{"compound": "La2Ag3ZnSn4", "space_group": "P-4m2", "method": "r²SCAN", "ratio of absorption cross-section to particle volume for a small sphere suspended in water at wavelengths of 400 to 700 nm [μm²/μm³]": 14, "ratio of absorption cross-section to particle volume for a small sphere suspended in water at wavelengths of 700 to 1350 nm [μm²/μm³]": 5.1}
{"compound": "Sn4Au4ZrHf2", "space_group": "I-42m, no. 121", "method": "r²SCAN", "magnitude of the Zr quadrupole coupling constant [MHz]": 1.96, "highest-frequency Zr NQR line [MHz]": 0.587}
{"compound": "Sr2MgPt2In3", "space_group": "Cm", "method": "r²SCAN", "average Bader charge of Sr [e]": 1.35, "average Bader charge of Mg [e]": 1.39, "average Bader charge of Pt [e]": -1.88, "average Bader charge of In [e]": -0.11}
{"compound": "CuAgBrCl2", "space_group": "P-1, no. 2", "method": "HSE", "theoretical Eg (direct) [eV]": 2.03}
{"compound": "NbOI2Cl", "space_group": "C2", "method": "HSE", "theoretical band gap [eV]": 1.85}
{"compound": "AlZnAu2", "space_group": "C2/m, no. 12", "method": "r²SCAN", "5d-projected electron count per Au site in the occupied bands": 9.7, "band center ε_5d − EF of occupied Au states [eV]": -5.70, "3d-projected electron count per Zn site in the occupied bands": 10, "band center ε_3d − EF of occupied Zn states [eV]": -8.20, "3p-projected electron count per Al site in the occupied bands": 2.7, "band center ε_3p − EF of occupied Al states [eV]": -4.80}
{"compound": "barite-type barium chromate", "method": "r²SCAN", "hole effective mass along the b axis [mₑ]": 2.4, "hole mass parallel to the c-axis [mₑ]": 7.2, "effective hole mass parallel to a [mₑ]": 25}
{"compound": "OsK3Br2F6", "space_group": "C2/m, no. 12", "method": "r²SCAN", "3p-projected electron count per K site in the occupied bands": 6.0, "occupied K 3p band center relative to the valence band maximum [eV]": -12.07, "5d-projected electron count per Os site in the occupied bands": 4.9, "occupied Os 5d band center relative to the valence band maximum [eV]": -5.24, "4p-projected electron count per Br site in the occupied bands": 5.8, "occupied Br 4p band center relative to the valence band maximum [eV]": -0.60}
{"compound": "NpLiRbO3", "space_group": "Cmcm, no. 63", "method": "HSE", "theoretical band gap [eV]": 2.92}
{"compound": "GaTaCo2", "space_group": "P63/mmc, no. 194", "method": "r²SCAN", "average Bader charge of Co [e]": -0.67, "average Bader charge of Ta [e]": 1.27, "average Bader charge of Ga [e]": 0.06}
{"compound": "Al8NbSc3", "space_group": "R3m, no. 160", "method": "r²SCAN", "absorptive part of the interband relative permittivity at 3 eV": 16, "absorptive part of the interband relative permittivity at 5 eV": 12}
{"compound": "potassium tetrafluoroindate", "space_group": "Pnma, no. 62", "method": "r²SCAN", "average Bader charge of K [e]": 0.91, "average Bader charge of In [e]": 2.20, "average Bader charge of F [e]": -0.78}